DFT results

Mn1 Ni6 Zr1 (P4/mmm) by GGA-PBEsol -> transverse acoustic velocity vT in polycrystalline form 3.185 km/s, θD from elastic constants 466.4 K
CoNi5 (P-62m) by r²SCAN -> transverse acoustic velocity vT in polycrystalline form 3.079 km/s, θD from elastic constants 468.6 K
Al1 La2 O6 V1 (P4/mmm) by GGA-PBEsol -> transverse acoustic velocity vT in polycrystalline form 4.065 km/s, θD from elastic constants 603.1 K
Hg1 Li2 S2 Se2 Si1 (Aem2) by PET-OMat-S (machine-learned potential) -> transverse acoustic velocity vT in polycrystalline form 1.925 km/s, θD from elastic constants 224.5 K
Ba1 Hf1 Li2 Se4 (I-42m) by GGA-PBEsol -> transverse acoustic velocity vT in polycrystalline form 1.607 km/s, θD from elastic constants 180.7 K
Ba2SrCaSe3S (P1) by SevenNet-l3i5 (machine-learned potential) -> transverse acoustic velocity vT in polycrystalline form 2.152 km/s, θD from elastic constants 224.7 K
Co1 Rh4 Si2 (R-3m) by GGA-PBEsol -> transverse acoustic velocity vT in polycrystalline form 3.079 km/s, θD from elastic constants 434.4 K
Ag2 V1 Zn5 (I4/mmm) by GGA-PBEsol -> transverse acoustic velocity vT in polycrystalline form 2.364 km/s, θD from elastic constants 323.9 K
Co4 Ni1 Pt1 (P-6m2) by r²SCAN -> transverse acoustic velocity vT in polycrystalline form 3.107 km/s, θD from elastic constants 454.1 K
Cd1 Cu2 Se1 Sn1 Te3 (P1) by MACE-MPA-0 (machine-learned potential) -> transverse acoustic velocity vT in polycrystalline form 1.641 km/s, θD from elastic constants 177.0 K
Au1 Co2 Cu1 Pt4 (P4mm) by GGA-PBEsol -> transverse acoustic velocity vT in polycrystalline form 2.167 km/s, θD from elastic constants 302.2 K
Fe2 I2 O4 Sr3 (I4/mmm) by GGA-PBEsol -> transverse acoustic velocity vT in polycrystalline form 2.038 km/s, θD from elastic constants 250.8 K